DFT results

| Formula | Space group | Case | Theory | Plasma frequency of the Drude term [eV] |
|---|---|---|---|---|
| BaNi4F12 | Im-3 | - | r2SCAN, from the optical spectrum | 2.51 |
| Ca$_4$Ti$_2$Ta$_3$N$_9$ | P2/m | - | r2SCAN, from the optical spectrum | 3.76 |
| CaAuGa | Pnma | - | r2SCAN, from the optical spectrum | 4.08 |
| Sc2SbI2 | P-3m1 | - | r2SCAN, from the optical spectrum | 2.72 |
| MoRe$_3$B$_4$ | P3m1 | wavelength: 633, thickness: 10 | r2SCAN, from the optical spectrum | 4.99 |
| Zr6BeAl3C8 | Pm | - | r2SCAN+rVV10, from the optical spectrum | 3.86 |
| CaLuHf$_2$N$_4$ | R-3m | wavelength: 1240, thickness: 10 | r2SCAN, from the optical spectrum | 4.51 |
| CaY$_3$Te$_3$I$_2$ | P3m1 | - | r2SCAN+rVV10, from the optical spectrum | 3.39 |